DFT results

| Compound | Symmetry | Case | Method | Remark | Result |
|---|---|---|---|---|---|
| CuZn2GaTe4 | #121 | -0.8% equibiaxial strain in (100) | AM05 | - | calculated minimum vertical band gap 0.732 eV |
| CaAuAs | #187 | +4.5% [1-100] uniaxial strain, lateral dimensions fixed | hybrid DFT (HSE06) | without LO-TO splitting | highest-frequency Γ mode without LO–TO splitting 153 cm⁻¹ |
| SrSe3 | #7 | - | MS-PBEl | - | reciprocal of the direction-averaged inverse hole effective mass 0.545 m₀ |
| Cd3Hg2S5 | I-4m2 | - | DFT (PBEsol) | - | cell volume per atom 25.0 Å³ per atom |